Computed values

Y5Sb3 in No. 193, lutetium at the yttrium position (15-fold site), 1 in 20 by r²SCAN -> substitution energy E_sub 0.38 eV
In3SbTe2 in No. 164, phosphorus at the tellurium position, 1 in 8 by GGA-PBEsol -> substitution energy E_sub 0.77 eV
Pb5Sn3S4Se4 in No. 25, aluminum at the tin position (site 3 of 3), 1 in 6 by TM (remark: doubtful: it includes the strain energy of another functional's geometry) -> substitution energy E_sub 0.30 eV
MgAu5As in No. 123, silver at the gold position (10-fold site), 1 in 20 by r²SCAN -> substitution energy E_sub 0.02 eV
Pd2Al in Pnma, Mn substituting for Al, 1 in 8 by HSE (remark: doubtful: it includes the strain energy of another functional's geometry) -> substitution energy E_sub 1.32 eV
Ge3N4 in No. 159, zinc at the germanium position (site 1 of 2), 1 in 12 by GAM (remark: doubtful: it includes the strain energy of another functional's geometry) -> substitution energy E_sub 3.81 eV
KZn4P3 in No. 166, gallium at the zinc position (4-fold site), 1 in 16 by GGA-PBEsol -> substitution energy E_sub 0.39 eV
Cd5SSeTe3 in No. 1, gallium at the cadmium position (next to 1 S, 2 Se and 1 Te), 1 in 15 by LDA (remark: doubtful: it includes the strain energy of another functional's geometry) -> substitution energy E_sub 0.82 eV
rock-salt TaC in No. 225, palladium at the tantalum position, 1 in 16 by r²SCAN (remark: doubtful) -> substitution energy E_sub 5.09 eV
Cd3Tl2Sb3 in P-1, Ga substituting for Cd (3-fold site), 1 in 12 by HSE (remark: doubtful: it includes the strain energy of another functional's geometry) -> substitution energy E_sub 0.58 eV
SnGe8Si3 in No. 156, arsenic at the germanium position (site 1 of 8), 1 in 32 by GGA-PBEsol -> substitution energy E_sub 0.38 eV
RuAsO4 in No. 109, hydrogen at the oxygen position (next to 2 As and 1 Ru), 1 in 16 by r2SCAN+D3(BJ)-ATM -> substitution energy E_sub 2.86 eV
Rb2PtH6 in No. 225, cesium at the rubidium position, 1 in 16 by GGA-PBEsol -> substitution energy E_sub 0.03 eV
AgCuCdSiS4 in No. 82, gold at the cadmium position, 1 in 4 by MACE-MPA-0+D3(BJ) (machine-learned potential) -> substitution energy E_sub 1.46 eV
zinc-blende AlSb, boron at the aluminum position, 1 in 27 by LDA (remark: doubtful: it includes the strain energy of another functional's geometry) -> substitution energy E_sub 2.03 eV
MgPt2Zn2Ga2 in No. 166, palladium at the platinum position, 1 in 8 by SevenNet-l3i5 (machine-learned potential) -> substitution energy E_sub 0.38 eV